DFT-PBE predicts that Ni2Co4Fe3Si3 (No. 164) (+2% biaxial strain in the (0001) plane) has a volume of 11.4 Å³ per atom. DFT (LDA) gives TaAs (I41md) (-0.75% biaxial strain in the (001) plane) a strain normal to the (001) plane of 0.832 %.